compound	space group	system	method	remark	metastable (6+/5+) charge transition level above the VBM [eV]
monoclinic HfO<sub>2</sub>	#14	C-Cu pair (C<sub>O</sub>–Cu<sub>i</sub>)	r2SCAN	C_O–Cu_i(+5) may not be converged; a level of C_O–Cu_i may be missing	0.34